First-principles data

Formula, System, Method, Remark, Co-adsorption energy of both molecules before reaction (negative if bound) [eV], "Reaction energy (from the separated reactants to the adsorbed products, before desorption) [eV]"
α-cristobalite SiO2(101) surface with 4.9 single silanol groups/nm², "reaction O-H* + BCl3 + NH3 → O-BCl2* + NH3·HCl (first ligand exchange), calculated in a cell of 1.63 square nanometers", HSE06-D3(BJ)//r2SCAN+rVV10 with a ωB97M-V cluster correction, not checked against measurements, -1.45, -2.30